Calculated properties

Task: estimate the r2SCAN result for LaYSi3 (Cmcm).
Answer: La 5d orbital occupancy per atom 2.3, barycentre of the filled part of the La 5d band referenced to the Fermi energy -2.63 eV, La 4f orbital occupancy per atom 0.2, barycentre of the filled part of the La 4f band referenced to the Fermi energy -1.51 eV, Y 4d orbital occupancy per atom 2.2 and barycentre of the filled part of the Y 4d band referenced to the Fermi energy -2.10 eV

Q: What does r2SCAN+rVV10 give for monoclinic MnNb2Te6 (C2/m)?
A: The Te 5p orbital occupancy per atom is 4.2 and the barycentre of the filled part of the Te 5p band referenced to the Fermi energy is -2.86 eV.

Task: estimate the r2SCAN result for BaSrCuGe2Si (Fmmm).
Answer: Ge 4p orbital occupancy per atom 3.4, barycentre of the filled part of the Ge 4p band referenced to the Fermi energy -2.68 eV, Si 3p orbital occupancy per atom 3.4 and barycentre of the filled part of the Si 3p band referenced to the Fermi energy -2.62 eV

Q: What does r2SCAN give for tetragonal Y2RhAu3Al4 (P-4m2)?
A: The Al 3p orbital occupancy per atom is 2.4 and the barycentre of the filled part of the Al 3p band referenced to the Fermi energy is -3.36 eV.

Q: What does r2SCAN give for tetragonal Ba2NiTe2F2 (P-4m2)?
A: The Te 5p orbital occupancy per atom is 4.8, the barycentre of the filled part of the Te 5p band referenced to the Fermi energy is -2.43 eV, the F 2p orbital occupancy per atom is 5.7 and the barycentre of the filled part of the F 2p band referenced to the Fermi energy is -5.49 eV.

Task: estimate the r2SCAN result for monoclinic ScPt2Si3 (C2/m).
Answer: Sc 3d orbital occupancy per atom 1.9, barycentre of the filled part of the Sc 3d band referenced to the Fermi energy -2.18 eV, Pt 5d orbital occupancy per atom 8.9, barycentre of the filled part of the Pt 5d band referenced to the Fermi energy -4.88 eV, Si 3p orbital occupancy per atom 2.9 and barycentre of the filled part of the Si 3p band referenced to the Fermi energy -4.35 eV

Q: What does r2SCAN+rVV10 give for orthorhombic KZnPuTe3 (Cmcm)?
A: The K 3p orbital occupancy per atom is 6.0, the normalized first moment of the occupied K 3p projected density of states about the VBM is -14.40 eV, the Zn 3d orbital occupancy per atom is 10, the normalized first moment of the occupied Zn 3d projected density of states about the VBM is -7.38 eV, the Pu 6d orbital occupancy per atom is 2.2 and the Pu 5f orbital occupancy per atom is 5.4.

Task: estimate the r2SCAN+rVV10 result for triclinic C11H20Cl3GaN2 (P-1).
Answer: N 2p orbital occupancy per atom 3.2, normalized first moment of the occupied N 2p projected density of states about the VBM -5.85 eV, H 1s orbital occupancy per atom 0.7, normalized first moment of the occupied H 1s projected density of states about the VBM -4.58 eV, Ga 4s orbital occupancy per atom 0.8 and normalized first moment of the occupied Ga 4s projected density of states about the VBM -8.07 eV

Task: estimate the r2SCAN result for orthorhombic Sc3InB4 (Pmmm).
Answer: B 2p orbital occupancy per atom 2.6 and barycentre of the filled part of the B 2p band referenced to the Fermi energy -3.63 eV

Task: estimate the r2SCAN result for rhombohedral MgTi2Fe8Ga (R3m).
Answer: Ti 3d orbital occupancy per atom 3.0, barycentre of the filled part of the Ti 3d band referenced to the Fermi energy -1.66 eV, Fe 3d orbital occupancy per atom 6.8, barycentre of the filled part of the Fe 3d band referenced to the Fermi energy -2.27 eV, Ga 4s orbital occupancy per atom 1.3 and barycentre of the filled part of the Ga 4s band referenced to the Fermi energy -7.17 eV

Q: What does r2SCAN give for orthorhombic SrPdZn2Sn (Imm2)?
A: The Pd 4d orbital occupancy per atom is 9.6, the barycentre of the filled part of the Pd 4d band referenced to the Fermi energy is -2.98 eV, the Zn 3d orbital occupancy per atom is 10, the barycentre of the filled part of the Zn 3d band referenced to the Fermi energy is -7.44 eV, the Sn 5s orbital occupancy per atom is 1.7 and the barycentre of the filled part of the Sn 5s band referenced to the Fermi energy is -7.55 eV.

Q: What does r2SCAN give for UAl2Si (P4/mmm)?
A: The Si 3p orbital occupancy per atom is 2.4 and the barycentre of the filled part of the Si 3p band referenced to the Fermi energy is -3.20 eV.

Task: estimate the r2SCAN+rVV10 result for orthorhombic NaAg2Cl4 (Imma).
Answer: Ag 4d orbital occupancy per atom 9.7, barycentre of the filled part of the Ag 4d band referenced to the Fermi energy -2.72 eV, Cl 3p orbital occupancy per atom 5.6 and barycentre of the filled part of the Cl 3p band referenced to the Fermi energy -2.68 eV

Task: estimate the r2SCAN+U+rVV10 result for monoclinic CsMnInBr4 (P2_1/m).
Answer: Cs 5p orbital occupancy per atom 6.0, normalized first moment of the occupied Cs 5p projected density of states about the VBM -7.65 eV, Mn 3d orbital occupancy per atom 5.2, normalized first moment of the occupied Mn 3d projected density of states about the VBM -3.59 eV, In 5s orbital occupancy per atom 1.9 and normalized first moment of the occupied In 5s projected density of states about the VBM -2.40 eV

Task: estimate the r2SCAN+rVV10 result for rhombohedral CaIn2Sb2 (R-3m).
Answer: In 5s orbital occupancy per atom 1.1, barycentre of the filled part of the In 5s band referenced to the Fermi energy -6.38 eV, In 5p orbital occupancy per atom 1.8, Sb 5s orbital occupancy per atom 1.6, barycentre of the filled part of the Sb 5s band referenced to the Fermi energy -9.88 eV and Sb 5p orbital occupancy per atom 4.0

Q: What does r2SCAN+U give for trigonal TlZnCrF6 (P312)?
A: The Cr 3d orbital occupancy per atom is 3.9, the normalized first moment of the occupied Cr 3d projected density of states about the VBM is -2.14 eV, the F 2p orbital occupancy per atom is 5.7 and the normalized first moment of the occupied F 2p projected density of states about the VBM is -3.87 eV.